Simulation summary

1. amorphous In-Zn oxide (In:Zn = 1:5), O atom (bonded to 1 In and 2 Zn; 3.67 Å from the defect) at interstitial H (charge -1; as a hydroxyl; nearest metals Zn at 2.4 Å, Zn at 2.5 Å, In at 2.6 Å, Zn at 2.7 Å and In at 2.9 Å): LAK on r²SCAN geometries (remark: such values missed their lab check; a learned potential made the glass; it may ionize in a larger cell; metals trap two of the electrons, and in HSE06 such forms are almost never as stable as charge +1) C_Q(¹⁷O) 3.60 MHz
2. Al2 Cu1 Mg1 [Cmcm], J ⟂ [1-10] within the (111) surface plane, single crystal, Fuchs-Sondheimer-type diffuse surfaces with p = 0: r²SCAN + a Boltzmann size-effect model (remark: not checked against measurements; its bulk resistivity comes from a calculation that missed its lab check) resistivity of a 5 nm wide square wire at 295 K 27.1 μΩ cm, resistivity of a 10 nm wide square wire at 295 K 16.2 μΩ cm, resistivity of a 20 nm wide square wire at 295 K 10.7 μΩ cm
3. amorphous In-Zn-O with In:Zn = 1:3, O atom (bonded to 4 Zn; to 1 In and 3 Zn without the defect; 3.52 Å from the defect) at an O vacancy (charge +2; the missing O was bonded to 2 In and 2 Zn; nearest metals In at 2.1 Å, Zn at 2.6 Å, Zn at 2.6 Å, In at 2.7 Å and Zn at 3.2 Å): LAK on r²SCAN geometries (remark: such values missed their lab check; a learned potential made the glass; includes a lasting rearrangement of the glass) C_Q(¹⁷O) -2.38 MHz
4. initially clean monoclinic ZrO$_{2}$(-111) with 0.8 O per nm² each replaced by 2 F, surface area of 1.33 nm² per cell: r²SCAN+rVV10 valence band maximum of the slab relative to vacuum -6.92 eV, LUMO energy of the slab with respect to the vacuum level -2.81 eV
5. one Cd atom on free-standing graphene with a divacancy whose 4 rim atoms are replaced by N: HSE06+rVV10 on r²SCAN+rVV10 geometries (remark: not checked against measurements; leaving the opening costs more) penetration barrier through the sheet from the landing site 0.68 eV
6. antipolar orthorhombic (Pbca) ZrO2 with Ce on 6.25% of the cation sites, clamped to the polar phase's (111) plane at +3% biaxial strain, in its own lowest orientation, one quasi-random Zr30Ce2O64 cell: r²SCAN+rVV10 (remark: not checked against measurements) pseudocubic short-axis length 5.140 angstrom, median of the three pseudocubic lattice parameters 5.163 angstrom, pseudocubic long-axis length 5.339 angstrom
7. amorphous In-Ga-O with In:Ga = 1:1, O atom (of a hydroxyl; neighbours In at 2.24 Å (which has 6 O), In at 2.28 Å (5 O), In at 2.29 Å (6 O); H at 0.976 Å; 0.98 Å from the defect) at interstitial H (charge -1; as a hydroxyl; nearest metals In at 2.6 Å, In at 2.7 Å, Ga at 2.8 Å, In at 2.8 Å and In at 3.0 Å): HSE06 on r²SCAN geometries (remark: such values missed their lab check; a learned potential made the glass; the structure isn't a minimum in HSE06; metals trap two of the electrons, and in HSE06 such forms are almost never as stable as charge +1; includes a lasting rearrangement of the glass) C_Q(¹⁷O) -5.68 MHz, quadrupolar asymmetry 0.21
8. adsorbed Al(CH$_{3}$CH(CH$_{2}$)CH$_{3}$)2Cl on the Al-terminated (110) surface of γ-TiAl: detailed balance with unit sticking on r²SCAN+rVV10//rev-vdW-DF2 (remark: the same calculation in rev-vdW-DF2 missed its lab check on binding energies; some starts fell apart, so it may be short-lived; the slab's lower magnetic state isn't used) log10(k$_{des}$/s⁻¹) at 200 °C 1.7, log10(k$_{des}$/s⁻¹) at 300 °C 4.6, log10(k$_{des}$/s⁻¹) at 400 °C 6.7
9. amorphous mixed oxide of indium, gallium and zinc in the atomic proportions 3:1:1, O atom (neighbours In at 2.12 Å (which has 6 O), In at 2.14 Å (6 O), In at 2.18 Å (5 O), In at 2.28 Å (4 O); 3.66 Å from the defect) at an O vacancy (charge 0; the missing O was bonded to 3 In; nearest metals In at 1.7 Å, In at 2.0 Å, In at 2.6 Å, Zn at 3.3 Å and In at 3.6 Å): LAK on r²SCAN geometries (remark: such values missed their lab check; a learned potential made the glass) C_Q(¹⁷O) -1.15 MHz, quadrupolar asymmetry 0.61
10. isolated neutral Nb–Re atom pair, lowest of the calculated electronic states: scalar-relativistic r²SCAN energy spacing of the two most stable electronic configurations identified at an interatomic distance of 1.5 Å 0.78 eV, energy spacing of the two most stable electronic configurations identified at an interatomic distance of 1.6 Å 0.98 eV, energy spacing of the two most stable electronic configurations identified at an interatomic distance of 2 Å 0.99 eV
11. Ge wet-etch step modeled by Ge-Ge cleavage of the Ge(GeH$_{3}$)$_{3}$-GeH$_{3}$ cluster with F⁻(aq), 3 extra explicit H2O, [etchant] = 1 M, direct route, no adduct: ωB97M-V/C-PCM//B3LYP-D4 (remark: this method missed its lab check; in ωB97M-V/SMD it lies below a neighboring minimum, so is no barrier from that side) Gibbs energy at 25 °C of transition state 1 (Ge–F formation with Ge–Ge scission) with respect to the infinitely separated reactants 139.6 kJ mol⁻¹
12. α-cristobalite SiO$_{2}$(101) surface with 4.9 single silanol groups per nm², N atom (in C3H9AlNO; bonded to 2 H and Al; accepting an H bond from O) of the adsorbed product of the step O-AlMe(OiPr)* + NH3 → O-Al(NH2)(OiPr)* + CH4 (earlier: AlMe2(OiPr) monomer binds at O-H and loses Me as CH4), θ = 0.61 nm⁻²: PBEsol ΔSCF on r²SCAN+rVV10 geometries (remark: not checked against measurements; the product may have lower forms) N 1s BE shift from N with 3 bonded H neighbors in NH$_{3}$ vapor -1.45 eV